Formula & Symmetry & System & lab value & Functional & Remark & Result \\
\hline
tetragonal lead calcium titanium oxide PbCaTi$_{2}$O$_{6}$ & P4/mmm, no. 123 & - & - & DFT-r2SCAN & doubtful & effective mass of electrons 0.66 mₑ \\
monoclinic Ga$_{3}$PAs$_{2}$ & Cc, no. 9 & - & - & GW (G0W0@PBE) & - & calculated min. direct gap 1.714 eV \\
GaAl2B3P6 & P3m1 & - & - & DFT (LDA) & - & atomic volume 15.4 Å³ per atom \\
B3 aluminum phosphide & - & [001] axis strained uniaxially by +3% & unstrained AlP (F-43m): zone-centre TO phonon 54.6 meV, or 440 cm⁻¹ (300 K) & DFT-PBEsol & without LO-TO splitting & highest optical phonon frequency at Γ 433 cm-1 \\
LiAg3Al4O8 & C2 & - & - & DFT-PBE & - & harmonic mean of the directional hole effective masses 4.209 mₑ \\
cubic rubidium magnesium fluoride & - & - & - & WC & - & Hill shear modulus 45.04 GPa; aggregate Young's modulus Y (VRH) 111.6 GPa; second-order elastic constant C$_{11}$ 124.0 GPa; second-order elastic constant C$_{12}$ 45.03 GPa; second-order elastic constant C$_{44}$ 49.17 GPa \\
manganese bismuth telluride MnBi$_{2}$Te$_{4}$ & - & ultrathin sheet, ε$_{biax}$ = +0.8% in plane & - & SevenNet-0 (machine-learned potential) & - & elastic strain energy 0.674 meV per atom; avg. in-plane σ$_{2D}$ (tension > 0) 0.574 N/m \\
LiH & Fm-3m & +2% biaxial strain in the (001) plane, other dimensions held & - & MACE-MPA-0 (machine-learned potential) & - & elastic strain energy 1.936 meV per atom; average in-plane stress (tensile positive) 1.837 GPa \\
hexagonal Ti-W-Al compound TiWAl & P$\bar{6}$m2, no. 187 & under an applied pressure of 2.5 GPa & - & DFT-PBE & - & DOS at E$_{F}$ 0.448 states/eV per atom; average band velocity magnitude at E$_{F}$ 5.023 10⁵ m/s \\
hexagonal tungsten molybdenum oxide WMoO$_{4}$ & P$\bar{6}$m2, no. 187 & - & - & DFT (LDA) & - & harmonic mean of the directional hole effective masses 0.496 mₑ \\
1T-ZrSe2 & P-3m1 & on the lattice of SnSe2 & - & PBE+D3(BJ) & - & Hill shear modulus 23.64 GPa; aggregate Young's modulus Y (VRH) 55.92 GPa; second-order elastic constant C$_{11}$ 96.03 GPa; second-order elastic constant C$_{12}$ 15.23 GPa; second-order elastic constant C$_{13}$ 6.98 GPa \\
monoclinic platinum palladium silicide Pt$_{3}$PdSi$_{4}$ & Pm, no. 6 & [100] axis strained uniaxially by +1.5% & - & DFT-PBEsol & - & atomic volume 14.9 Å³ per atom \\
orthorhombic Nb-Mo-Pt-Al compound Nb$_{3}$Mo$_{3}$PtAl & Pmm2, no. 25 & under biaxial strain of -1.5% in the (100) plane & - & DFT-PBE & - & DOS within ~0.2 eV of E$_{F}$ 1.111 states/eV per atom \\
CdHgZnTe3 & Cm & - & - & DFT-PBE & doubtful: the gap is so narrow that the bands may be inverted & effective mass of electrons 0.02 mₑ \\
WMoCo3Ru3 & P-6m2 & at 5 GPa & - & DFT-PBE & - & lattice parameter a 5.315 Å; lattice parameter c 4.195 Å; mass density 12.29 g cm⁻³; mean nearest-neighbour distance 2.585 Å; shortest Mo nearest-neighbour distance 2.587 Å; distance from Mo to its farthest first-shell neighbor 2.658 Å \\
MnFeSe2 & P-3m1 & -1.6% uniaxial strain along [0001] & - & PET-OMat-S (machine-learned potential) & - & atomic volume 16.1 Å³ per atom \\
Zn2SSe & R-3m & on the lattice of Sn2SSe & - & PBE+SOC & - & calculated band gap 0.00 eV \\
wurtzite AlN & P63mc & - & - & r²SCAN+rVV10 & - & softest optical mode frequency at q = 0 (negative if unstable) 249.3 cm-1 \\
CaCu5-type YCu5 & P6/mmm & -1% biaxial strain in the (0001) plane & - & DFT-r2SCAN & - & calculated band gap 0.00 eV \\
tetragonal La-Au-Al compound LaAuAl$_{3}$ & I4mm, no. 107 & - & - & revPBE & - & atomic volume 21.5 Å³ per atom \\
orthorhombic tantalum niobium oxide TaNbO$_{4}$ & Cmmm, no. 65 & - & - & MACE-MPA-0 (machine-learned potential) & - & Hill shear modulus 69.29 GPa; aggregate Young's modulus Y (VRH) 188.7 GPa \\
trigonal Al$_{2}$MgCGe & P3m1, no. 156 & under an applied pressure of 1.5 GPa & - & DFT-r2SCAN & - & lattice parameter a 3.731 Å; lattice parameter c 6.249 Å; mass density 3.591 g cm⁻³; mean nearest-neighbour distance 2.267 Å; shortest C nearest-neighbour distance 2.057 Å; distance from C to its farthest first-shell neighbor 2.180 Å \\
cubic tantalum & Im$\bar{3}$m, no. 229 & under an applied pressure of 5 GPa & Ta (Im-3m) at ambient pressure: band gap 0 eV (a metal, no gap) & DFT-PBEsol & - & calculated band gap 0.00 eV \\
trigonal GeSiCSn & P3m1, no. 156 & - & - & rev-vdW-DF2 & - & atomic volume 18.5 Å³ per atom \\